Calculated properties

Calculations on Ac7ZnGa3ThN12 (#2) with r²SCAN+rVV10 yield a compression modulus of 126 GPa. With r2SCAN, we obtain for UHf3C4 (#65) a compression modulus of 230 GPa. Calculations on Mg8TcCd8Sn15As32 (#81) with r²SCAN+rVV10 yield a compression modulus of 57 GPa. Experimentally, SiO2 (amorphous, fused silica) has a bulk modulus of 37 GPa (approximate value). Calculations on SiO2 (#2) with r²SCAN+rVV10 yield a compression modulus of 18 GPa.